Crystal	Space group	Case	Theory	Remark	Electron affinity (EA) [eV]	experiment
Ni2SeS3	P-3m1, No. 164	ultrathin sheet, 1-layer slab	HISS	-	5.13	-
SrUO4 (strontium uranate)	R-3m, No. 166	(11-20) face, film thickness 5.8 Å	HISS	-	1.89	-
InAl5As6	C2	(100) surface, 18.3 Å film	EV93	-	3.76	-
PtS2	P63mc	sheet, 1 layer	rev-vdW-DF2	-	4.79	-
BiSb3Te6	-	(010) film, about 8 Å thick (on the ordered crystal's own axes), with S for the outermost Te	GGA-PBEsol	-	4.38	-
Pt2SSe2Te	P21	sheet, 1 layer	mTASK	doubtful	3.40	-
Cs2PuO2Cl4	C2/m	(001) surface, 17.7 Å film	HSEsol	-	4.80	-
Mg3HfTi2N6	C2/m, No. 12	(010) face, film thickness 9.2 Å	GGA-PBEsol	-	3.41	-
Sn2NiF6	P-3	(10-10) surface, 10.1 Å film	r²SCAN	-	3.81	-
RhPoAt	C2/m, No. 12	ultrathin sheet, 3-layer stack	N12-SX	-	3.65	-
MgZn2N2	P-3m1	(10-11) surface, 7.7 Å film	HSEsol	-	3.06	-
GeP (germanium phosphide)	R-3m, No. 166	ultrathin sheet, 2-layer stack	HISS	-	4.43	-
InGa2Al2P5	Cm	(010) surface, 7.8 Å film	r²SCAN	-	4.08	-
Ga6P5As	P31m, No. 157	(10-10) face, film thickness 11.6 Å	HISS	-	3.65	-
cubic potassium hexafluorogermanate	-	(110) face, film thickness 8.7 Å	HISS	-	1.50	-
Ga3AlPSb3	P3m1, No. 156	(11-20) face, film thickness 10.5 Å	GGA-PBEsol	-	4.00	-
AuSbS2	P-1	(001) surface, 11.9 Å film	r²SCAN	-	4.45	-
Mg2C (dimagnesium carbide)	Fm-3m, No. 225	(111) face, film thickness 15.7 Å	DFT-LDA	-	1.73	-
InAsS3	-	sheet	HSE	-	4.53	-
Ag2GeTe3	Cc, No. 9	(010) face, film thickness 6.7 Å	GGA-PBEsol	-	4.98	-
AgCl	R3m	(11-20) surface, 6.3 Å film	r²SCAN	-	4.40	AgCl (Fm-3m): electron affinity = 3 eV
AuAlS2	C2/c, No. 15	(001) face, film thickness 8.8 Å	mTASK	-	2.64	-
InBi (indium bismuthide)	P63mc, No. 186	(11-20) face, film thickness 7.1 Å	r²SCAN	-	3.99	-
alpha-quartz SiO2	P3221	(0001) surface, 5.5 Å film	r²SCAN	-	4.38	SiO2 (phase not stated): electron affinity = 0.9 eV
CrI3 (chromium triiodide)	-	Ti_Cr center in a sheet, 1-in-8 replacement	r²SCAN	-	4.74	-
K2PdS2	Cmc21, No. 36	(010) face, film thickness 17.2 Å	DFT-LDA	-	3.17	-
MgSbSe2I	C2/m, No. 12	(010) face, film thickness 8.1 Å	DFT-LDA	-	4.33	-
Pb4SnSSe4	C2/m, No. 12	(110) face, film thickness 8.1 Å	r²SCAN+SOC	-	3.80	-
HgSe (mercury selenide)	Pnma, No. 62	ultrathin sheet, 3-layer stack	DFT-LDA	-	4.91	-
Y2NiGe	P21/m, No. 11	(010) face, film thickness 4.1 Å	HISS	doubtful: this k-mesh is coarse for a metal	2.63	-
SrMg2P2O8	P-3, No. 147	(10-11) face, film thickness 11.8 Å	HSE12s	-	1.59	-
K3F2Br	Immm	(010) surface, 13.1 Å film	HSE	-	0.95	-